With r²SCAN on HSE06 geometries, we obtain for silver incorporated on the hafnium sublattice (Ag_{Hf}) in m-hafnium(IV) oxide (charge +2, spin 1/2, about C1 symmetry, nucleus: O with 1 Ag at 2.10 Å and 3 Hf at 2.23 to 2.50 Å, 2.56 Å from the atom with the most spin) (remark: in a test radical the isotropic part was over 25% off the all-electron value) an isotropic ¹⁷O hyperfine coupling a of -15.5 MHz and an axial ¹⁷O hyperfine coupling b (A∥ = a + 2b) of -11.3 MHz.